Relaxed structures from a DFT study of N on P's site next to a vacancy of P in GaP (F-43m)

They can include metastable forms, forms that only their symmetry keeps from distorting, and reference structures, such as a clean host or a free molecule. Many lattices were held, and may come from another functional. Learned potentials proposed many of the starting structures, and made any amorphous part.

A supercell with the defect (108 Ga, 1 N and 106 P atoms, charge -1), relaxed in r2SCAN:
215
Lattice="0 0 16.3558 0 16.3559 0 -16.3559 0 0" pbc="T T T"
Ga -16.353 5.433 0.01
Ga -10.942 5.43 0.011
Ga -5.446 5.452 -0.001
Ga -13.646 8.201 0.014
Ga -8.18 8.183 0.003
Ga -2.704 8.187 0.002
Ga -10.919 10.908 0.002
Ga -5.407 10.944 -0.001
Ga -10.919 16.341 0.032
Ga -13.695 2.563 0.125
Ga -16.345 11.02 0.097
Ga -13.667 13.632 0.061
Ga -2.565 13.833 0.194
Ga -0.179 16.183 0.243
P -4.088 1.335 1.325
P -9.501 12.243 1.337
P -9.536 1.358 1.363
P -12.303 4.038 1.378
P -6.81 4.082 1.358
P -1.342 4.054 1.367
P -14.997 6.814 1.368
P -9.567 6.818 1.363
P -4.068 6.809 1.358
P -6.781 9.549 1.351
P -12.315 9.594 1.379
P -1.358 9.565 1.372
P -4.034 12.332 1.361
P -12.257 14.964 1.405
P -6.81 14.992 1.352
N -1.454 15.054 1.366
P -15.12 12.502 1.531
P -14.992 1.087 1.582
Ga -2.64 16.24 2.518
Ga -16.339 2.652 2.731
Ga -10.913 2.697 2.732
Ga -5.435 2.706 2.717
Ga -13.646 5.432 2.732
Ga -8.189 5.447 2.722
Ga -2.702 5.437 2.72
Ga -16.352 8.195 2.727
Ga -10.937 8.201 2.724
Ga -5.442 8.168 2.721
Ga -8.161 10.888 2.72
Ga -2.737 10.919 2.73
Ga -13.686 11.015 2.735
Ga -10.852 13.595 2.695
Ga -5.45 13.626 2.726
Ga -8.172 16.349 2.723
Ga -0.295 14.146 2.842
Ga -13.587 15.967 3.129
P -1.438 1.319 3.995
P -1.398 12.331 4.035
P -4.044 14.989 4.025
P -12.241 1.325 4.113
P -6.808 1.363 4.081
P -14.996 4.054 4.088
P -9.548 4.079 4.089
P -4.093 4.093 4.074
P -12.284 6.814 4.084
P -6.821 6.814 4.083
P -1.353 6.816 4.084
P -9.545 9.542 4.082
P -4.092 9.538 4.088
P -15 9.578 4.08
P -12.235 12.297 4.075
P -6.813 12.26 4.086
P -9.527 14.991 4.088
Ga -0.11 15.994 4.988
Ga -13.553 14 5.106
Ga -13.655 2.65 5.45
Ga -2.74 2.696 5.409
Ga -16.351 5.435 5.438
Ga -10.93 5.434 5.448
Ga -5.44 5.465 5.446
Ga -13.644 8.196 5.438
Ga -8.196 8.167 5.448
Ga -2.701 8.199 5.446
Ga -10.904 10.921 5.444
Ga -16.336 11.014 5.403
Ga -8.169 13.632 5.448
Ga -5.416 16.35 5.407
Ga -10.845 0.03 5.488
Ga -8.157 2.74 5.452
Ga -5.47 10.883 5.452
Ga -2.782 13.579 5.456
P -15.08 1.158 6.597
P -14.917 12.463 6.616
P -1.382 14.964 6.741
P -9.494 1.388 6.84
P -4.094 1.362 6.802
P -12.296 4.057 6.804
P -6.8 4.107 6.818
P -1.361 4.052 6.78
P -14.998 6.815 6.803
P -9.566 6.806 6.813
P -4.063 6.823 6.81
P -6.829 9.521 6.82
P -12.276 9.561 6.8
P -1.332 9.595 6.781
P -4.13 12.24 6.83
P -9.528 12.267 6.817
P -12.219 15.011 6.803
P -6.79 14.997 6.798
Ga -16.34 2.607 8.052
Ga -13.648 11.015 8.068
Ga -16.333 13.641 8.093
Ga -2.709 16.345 8.131
Ga -13.658 16.353 8.095
Ga -8.151 0 8.187
Ga -10.913 2.724 8.179
Ga -5.446 2.727 8.179
Ga -13.644 5.434 8.168
Ga -2.703 5.439 8.166
Ga -8.187 5.455 8.178
Ga -16.35 8.205 8.158
Ga -10.927 8.184 8.174
Ga -5.441 8.174 8.178
Ga -8.179 10.9 8.184
Ga -2.716 10.908 8.17
Ga -10.893 13.636 8.173
Ga -5.461 13.627 8.186
P -1.353 1.342 9.51
P -12.302 1.351 9.51
P -15.017 4.028 9.482
P -9.552 4.091 9.545
P -4.073 4.089 9.541
P -12.287 6.809 9.536
P -6.815 6.815 9.541
P -1.348 6.822 9.538
P -9.555 9.539 9.544
P -4.077 9.544 9.543
P -14.979 9.597 9.487
P -12.275 12.283 9.525
P -1.336 12.284 9.501
P -14.996 14.994 9.506
P -4.074 14.992 9.524
P -6.801 1.366 9.559
P -6.821 12.266 9.558
P -9.532 14.999 9.554
Ga -13.648 2.712 10.892
Ga -8.191 2.723 10.91
Ga -2.702 2.715 10.892
Ga -16.351 5.418 10.889
Ga -10.921 5.451 10.91
Ga -5.448 5.452 10.902
Ga -13.646 8.197 10.884
Ga -8.182 8.179 10.905
Ga -2.712 8.19 10.916
Ga -16.35 10.92 10.887
Ga -10.925 10.909 10.899
Ga -5.439 10.909 10.913
Ga -13.645 13.641 10.892
Ga -8.176 13.633 10.928
Ga -2.698 13.638 10.885
Ga -16.353 16.341 10.889
Ga -10.943 16.352 10.898
Ga -5.43 16.352 10.909
P -15.005 1.348 12.275
P -9.573 1.359 12.265
P -4.066 1.361 12.271
P -12.29 4.079 12.269
P -6.819 4.09 12.266
P -1.346 4.057 12.289
P -14.999 6.809 12.27
P -9.55 6.815 12.269
P -4.082 6.818 12.268
P -12.285 9.545 12.273
P -6.814 9.544 12.268
P -1.353 9.576 12.286
P -14.998 12.277 12.269
P -9.562 12.271 12.277
P -4.06 12.279 12.266
P -12.307 14.997 12.291
P -6.789 14.991 12.29
P -1.354 14.994 12.273
Ga -10.938 2.713 13.648
Ga -5.447 2.725 13.62
Ga -2.715 5.449 13.625
Ga -8.186 5.451 13.634
Ga -16.351 8.203 13.649
Ga -10.919 8.173 13.633
Ga -5.446 8.185 13.634
Ga -13.644 10.915 13.645
Ga -8.183 10.907 13.631
Ga -10.933 13.633 13.646
Ga -8.196 16.352 13.622
Ga -2.712 0.001 13.653
Ga -16.354 2.675 13.686
Ga -13.65 5.421 13.662
Ga -2.703 10.958 13.68
Ga -16.348 13.636 13.655
Ga -5.4 13.636 13.659
Ga -13.69 16.34 13.687
P -12.293 1.336 15.026
P -6.833 1.369 14.97
P -9.562 4.087 14.995
P -4.086 4.09 14.985
P -12.291 6.816 15.006
P -6.816 6.817 14.994
P -1.35 6.81 14.994
P -9.553 9.541 14.994
P -15.017 9.597 15.044
P -4.071 9.551 14.995
P -12.299 12.28 15.022
P -6.796 12.269 14.98
P -9.553 14.989 14.999
P -4.036 14.999 15.05
P -1.348 1.296 15.08
P -14.984 4.017 15.061
P -1.364 12.356 15.08
P -15.069 14.995 15.088
Ga -5.469 0.007 16.326
Ga -2.728 2.721 16.347
Ga -8.163 13.629 16.341
Ga -8.185 2.726 16.351
